With DFT-PBEsol, we obtain for ZrRuNiSi2 (I-4m2, no. 119) a mean density of states in a window of roughly ±0.2 eV centred on E_F of 0.471 states/eV per atom, a Hill-averaged shear modulus G_H of 99.50 GPa, a VRH Young's modulus of 255.6 GPa, a second-order elastic constant C11 of 300.3 GPa, a second-order elastic constant C12 of 146.9 GPa and a second-order elastic constant C13 of 136.2 GPa.
Calculations on TaNi5 (F-43m, no. 216) (-1.2% [111] uniaxial strain) with DFT (r2SCAN) yield a mean density of states in a window of roughly ±0.2 eV centred on E_F of 0.686 states/eV per atom, a strain energy of 1.696 meV atom⁻¹ and a uniaxial normal stress (compression negative) of -3.980 GPa.
With DFT-PBEsol, we obtain for VNi2Si2 (I4/mmm, no. 139) a mean density of states in a window of roughly ±0.2 eV centred on E_F of 0.567 states/eV per atom, a degree of spin polarisation around E_F of -11.66 %, a second-order elastic constant C11 of 198.3 GPa, a second-order elastic constant C12 of 199.2 GPa, a second-order elastic constant C13 of 152.3 GPa and a second-order elastic constant C33 of 332.2 GPa.
Calculations on MnIrRhSn (Pmmm, no. 47) (in the MnCoIrSn lattice) with WC yield a mean density of states in a window of roughly ±0.2 eV centred on E_F of 0.639 states/eV per atom, an average Fermi velocity of 3.379 10⁵ m/s, a degree of spin polarisation around E_F of 31.45 % and a highest spin magnetic moment among all atomic sites of 3.473 μB.